Within DFT-PBEsol, tetragonal Lu₄CuIn₃ (P4/mmm, #123) (+1.6% biaxial strain in the (001) plane) is found to have a half-trace of the in-plane stress tensor (compression negative) of 1.154 GPa.
Within DFT-r2SCAN, L21 Co₂FeAl (+0.8% biaxial strain in the (110) plane) is found to have a half-trace of the in-plane stress tensor (compression negative) of 3.414 GPa.
FeSi-type CrSi (-1.5% biaxial strain in the (110) plane) was studied in DFT-r2SCAN, where its half-trace of the in-plane stress tensor (compression negative) equals -7.110 GPa.
Within DFT-r2SCAN, BaCa5O6 (C2/m) (+3% biaxial strain in the (001) plane, other dimensions held) is found to have a half-trace of the in-plane stress tensor (compression negative) of 6.665 GPa.
Within DFT-r2SCAN, rhombohedral perovskite BiAlO₃ (+2% biaxial strain in the (10-10) plane, other dimensions held) is found to have a half-trace of the in-plane stress tensor (compression negative) of 5.629 GPa.
Within DFT-r2SCAN, Ba3IrO6 (C2/m) (+2.4% biaxial strain in the (010) plane, other dimensions held) is found to have a half-trace of the in-plane stress tensor (compression negative) of 4.619 GPa.
tetragonal Ag₅Au₂ (I4/mmm, #139) (-2% biaxial strain in the (100) plane) was studied in DFT-PBEsol, where its half-trace of the in-plane stress tensor (compression negative) equals -4.344 GPa.
beta-PbO (Pbcm) (+3.6% biaxial strain in the (100) plane) was studied in r²SCAN+rVV10, where its half-trace of the in-plane stress tensor (compression negative) equals 3.118 GPa.
NbFeIrNi (Pmmm) (-3% biaxial strain in the (001) plane) was studied in DFT-PBEsol, where its half-trace of the in-plane stress tensor (compression negative) equals -12.24 GPa.
Within DFT-r2SCAN, XA-type Fe₂CoSi (+1% biaxial strain in the (001) plane) is found to have a half-trace of the in-plane stress tensor (compression negative) of 2.559 GPa.
Within HSE03, L10 CoPt (P4/mmm) (-2.25% biaxial strain in the (001) plane, other dimensions held) is found to have a half-trace of the in-plane stress tensor (compression negative) of -9.238 GPa.
Within SOGGA, orthorhombic In₄GaAsSb₄ (Imm2, #44) (+1.6% biaxial strain in the (001) plane, other dimensions held) is found to have a half-trace of the in-plane stress tensor (compression negative) of 1.564 GPa.
tetragonal Sr₂CuPd₃P₄ (P4̄m2, #115) (-1.5% biaxial strain in the (001) plane) was studied in DFT-r2SCAN, where its half-trace of the in-plane stress tensor (compression negative) equals -2.316 GPa.
monoclinic AgCu₂In₅ (Cm, #8) (-2.4% biaxial strain in the (001) plane) was studied in DFT-r2SCAN, where its half-trace of the in-plane stress tensor (compression negative) equals -1.476 GPa.
Within r²SCAN-L, tetragonal Li₄OBr₂ (I4/mmm, #139) (+2% biaxial strain in the (110) plane) is found to have a half-trace of the in-plane stress tensor (compression negative) of 1.467 GPa.
tetragonal BaCu₂O₂ (I4₁/amd, #141) (+3% biaxial strain in the (001) plane, other dimensions held) was studied in DFT-PBEsol (remark: doubtful), where its half-trace of the in-plane stress tensor (compression negative) equals 3.953 GPa.
Within rev-vdW-DF2, monoclinic W₂Mo₂SeTe₇ (Cm, #8) (+2% biaxial strain in the (100) plane) is found to have a half-trace of the in-plane stress tensor (compression negative) of 2.943 GPa.
cubic YNiSb (F4̄3m, #216) (-1.6% biaxial strain in the (001) plane) was studied in DFT-PBEsol (remark: doubtful), where its half-trace of the in-plane stress tensor (compression negative) equals -3.942 GPa.
Within DFT-r2SCAN, monoclinic CrV₃P₄ (Pm, #6) (-2% biaxial strain in the (001) plane) is found to have a half-trace of the in-plane stress tensor (compression negative) of -6.111 GPa.
rhombohedral In₂Al₅Sb₆As (R3m, #160) (-4.5% biaxial strain in the (0001) plane, other dimensions held) was studied in DFT-PBEsol, where its half-trace of the in-plane stress tensor (compression negative) equals -6.850 GPa.
tetragonal Sr₂Zn₃Ga₄Si (P4̄m2, #115) (+1.6% biaxial strain in the (001) plane, other dimensions held) was studied in DFT-r2SCAN, where its half-trace of the in-plane stress tensor (compression negative) equals 2.018 GPa.
inverse Heusler Mn2CoGe (F-43m) (-2.25% biaxial strain in the (001) plane, other dimensions held) was studied in DFT-r2SCAN (remark: doubtful: the run may have ended in a false, metastable or unconverged electronic or spin state), where its half-trace of the in-plane stress tensor (compression negative) equals -5.517 GPa.
Within DFT-HSE06, hexagonal CaSb (P6₃/mmc, #194) (+3% biaxial strain in the (0001) plane) is found to have a half-trace of the in-plane stress tensor (compression negative) of 2.391 GPa.
VCrPt6 (P4/mmm) (-0.75% biaxial strain in the (001) plane) was studied in DFT-HSE06, where its half-trace of the in-plane stress tensor (compression negative) equals -2.052 GPa.
Within DFT-PBEsol, trigonal In₂AlN₂As (P3m1, #156) (+2% biaxial strain in the (0001) plane, other dimensions held) is found to have a half-trace of the in-plane stress tensor (compression negative) of 4.119 GPa.
tetragonal InBi (P4/nmm, #129) (+2.4% biaxial strain in the (110) plane, other dimensions held) was studied in DFT (LDA), where its half-trace of the in-plane stress tensor (compression negative) equals 1.982 GPa.
Within DFT-PBEsol, monoclinic ordered In₀.₆₂₅Ga₀.₃₇₅Te (Pm, #6) (+0.5% biaxial strain in the (001) plane) is found to have a half-trace of the in-plane stress tensor (compression negative) of 0.478 GPa.
Within DFT-r2SCAN, cubic TaRuCoGa (F4̄3m, #216) (+2% biaxial strain in the (111) plane) is found to have a half-trace of the in-plane stress tensor (compression negative) of 7.991 GPa.
Within DFT-PBEsol, tetragonal Pd₅PbAs (P4/mmm, #123) (-2.4% biaxial strain in the (001) plane, other dimensions held) is found to have a half-trace of the in-plane stress tensor (compression negative) of -10.13 GPa.
Within DFT-PBEsol, hexagonal Ca₃Au₂AgTl₃ (P6̄2m, #189) (+3% biaxial strain in the (0001) plane) is found to have a half-trace of the in-plane stress tensor (compression negative) of 2.189 GPa.
Within DFT-PBEsol, hexagonal Y₃Pd₂In₃ (P6̄2m, #189) (-2.4% biaxial strain in the (0001) plane) is found to have a half-trace of the in-plane stress tensor (compression negative) of -2.404 GPa.
L21 MnPd₂In (+3% biaxial strain in the (001) plane) was studied in DFT-r2SCAN, where its half-trace of the in-plane stress tensor (compression negative) equals 1.753 GPa.